Q: What does r²SCAN molecular dynamics give for the recoil ejection of O from the surface of initially bare Al(111), then modified (added O: 4.8 per nm²) (kick along the outward normal to the O atom, which has 3 O-Al bonds to the surface and lies 0.01 Å below the highest atom, 0.83 nm² cell at 0 K, one trajectory after a recoil of 9.763 eV)?
A: The upward displacement of the O atom at 60.09 fs is 3.54 Å, the upward displacement of the O atom at 76.22 fs is 4.05 Å, the upward displacement of the O atom at 94.17 fs is 4.54 Å and the upward displacement of the O atom at 115.17 fs is 5.02 Å.